Computed values

SiO2(101) (α-cristobalite) with a surface F density of 4.9 nm⁻², one impact of a neutral 50 eV Ar atom, θi = 0°, b = 0.67 Å from F at +0.9 Å and 1.21 Å from Si at −0.6 Å relative to the top, T_slab = 0 K / r2SCAN molecular dynamics (remark: one trajectory, not a mean) / maximum recoil energy of any F target atom: 10.38 eV